First-principles data

Compound	Case	Method	Remark	Result
stepped Rh(211) with one Rh atom at a depth of 4.5 Å replaced by Sb	-	rev-vdW-DF2	this method missed its lab check on pure metals	E_form(Sb_Rh) with respect to SbH3(g) − 3/2 H2(g) and solid Rh -1.59 eV
single Mg-for-Si substitution in the terminating Si plane of CoSi2(111)	-	RPBE on rescaled rev-vdW-DF2 geometries	the same calculation in rev-vdW-DF2 missed its lab check on pure metals; the thin clean slab is slightly more stable with its upper planes slid	E_sub (Mg replacing Si, solid Mg and Si as references) 0.52 eV; E_seg (vs. equivalent site 6.1 Å deep, negative when this site is preferred) -0.71 eV
one Ti-for-Si substitution 0.5 Å deep in tetragonal MoSi2(112) with Si termination	off-site relaxation of Ti	rev-vdW-DF2	this method missed its lab check on pure metals	E_sub (Ti replacing Si, solid Ti and Si as references) 0.15 eV; E_seg (vs. equivalent site 4.4 Å deep, negative when this site is preferred) -0.42 eV
Ti on Ta's site in amorphous Ta50Si20N30	mean over sites	PBEsol on r2SCAN geometries	not checked against measurements; a learned potential made the glass	ΔE_sub, reference: bulk Ti, bulk Ta -0.73 eV